## GST(0001) (P-3m1) on a Ba4As2O(001) (I4/mmm) substrate
r2SCAN+rVV10 with HSE06 band edges results
valence band discontinuity ΔEv (positive if higher in Ge2Sb2Te5): 0.02 eV
conduction band discontinuity ΔEc (positive if higher in Ge2Sb2Te5): -0.78 eV

## tantalum digermanide/6H-SiC(000-1) interface
r2SCAN with HSE06 band edges results
remark: this method failed its lab check
electron injection barrier: 1.68 eV
hole injection barrier: 1.23 eV

## a-Sc2Ti2O7 on a gallium nitride substrate
dielectric-dependent PBE0 results
remark: a learned potential made the glass
calculated forbidden gap width of the dielectric: 5.085 eV

## Sc3Si5/silicon(100) interface, with interfacial Au
DFT-r2SCAN results
interface energy per unit area: 0.67 J/m²

## rhodium(111) on a tungsten trioxide (−101) substrate
r2SCAN+rVV10 results
remark: this method failed a lab check: a work of adhesion's change between two substrates
W_sep: 0.74 J/m²
work of adhesion Wad (at most 2γ_metal): 0.74 J/m²
contact angle (CA): 136 deg

## Te_As substitutional defect at the interface between NiAl(001) and GaAs(001), areal density 1.56 × 10¹⁴ cm⁻²
DFT-HSE06 results
remark: the reference site may not be converged; a lone dopant may differ; an idealized interface; the same calculation in r2SCAN failed its lab check on Si and Ge
E(solute at interface) − E(solute in bulk GaAs): -1.25 eV

## crystalline V3TaN4 on amorphous HfO2 with 4.5 O/nm² between them
DFT-r2SCAN results
remark: a learned potential made the glass; this method failed its lab check
WF_eff: 5.211 eV

## PtGa2 on diamond(001)
DFT-r2SCAN results
interface energy per unit area: 4.52 J/m²

## In0.9375Al0.0625As0.9375Sb0.0625/aluminum antimonide heterojunction, coherently strained to (001)-oriented AlSb
HSE06+SOC results
conduction band discontinuity ΔEc (positive if higher in AlSb): 1.398 eV
valence band discontinuity ΔEv (positive if higher in In0.9375Al0.0625As0.9375Sb0.0625): -0.069 eV
calculated band gap Eg of In0.9375Al0.0625As0.9375Sb0.0625: 0.214 eV
calculated band gap Eg of AlSb: 1.543 eV

## Ta(110) on PbF2(111) (fluorite structure)
r2SCAN+rVV10 results
remark: the interface didn't stay intact
equilibrium interface separation deq: 1.31 Å

## lanthanum rhodate (001) (Pnma) contacted by niobium disilicide (10-10) (P6222)
r2SCAN+rVV10 with HSE06 band edges results
remark: this method failed a lab check: a barrier's change between two metals on one substrate
electron injection barrier: 0.72 eV
hole injection barrier: 1.43 eV

## AlGa3N4(010) (Cm) [wurtzite (11-20)] contacted by tetrapalladium sulfide (100) (P-421c)
r2SCAN+rVV10 with HSE06 band edges results
remark: this method failed a lab check: a barrier's change between two metals on one substrate
electron injection barrier: 2.13 eV
hole injection barrier: 1.60 eV